{"formula": "low-density amorphous InGaZnO4 (4.75 g/cm³)", "case": "O atom (bonded to 1 In, 1 Ga and 1 Zn at 1.82 to 2.08 Å), non-defective cell, melt-quench realization 4", "xc": "HSE06 on r²SCAN geometries", "remark": "such values missed their lab check; a learned potential made the glass", "quadrupole coupling C_Q of ¹⁷O [MHz]": 3.83}
{"formula": "a-SiO2 (4.1 OH/nm²)", "case": "reaction O-H* + HfCp(NMe2)3 → O-Hf(C5H5)(NMe2)2* + HNMe2 (HfCp(NMe2)3 = (cyclopentadienyl)tris(dimethylamido)hafnium) at a full inhibitor layer of methanesulfonic acid (bound by MeSO3H + OH* → CH3SO3* + H2O; 3.4 per nm²), less one molecule per cell,, 1.45 nm² surface unit cell", "xc": "HSE06-D3(BJ)//r²SCAN+rVV10", "remark": "not checked against measurements; an unconfirmed saddle; one patch of a glass that a learned potential made; the slab has a lower form", "transition-state energy (relative to the separated reactants) [eV]": -0.28, "activation barrier (from the adsorbed state) [eV]": 0.59, "shift of the transition-state energy by the inhibitor (inhibited less uninhibited surface, each at its best site) [eV]": 1.39}